crystal; space group; case; method; volume per atom [Å³ per atom]
ordered Hg0.5Zn0.5Se0.25S0.25Te0.5; P3m1; -3% uniaxial strain along [0001]; Stillinger-Weber (force field); 27.1
CaH2GeO4; I-42d; at 3 GPa; CHGNet 0.3.0 (machine-learned potential); 10.2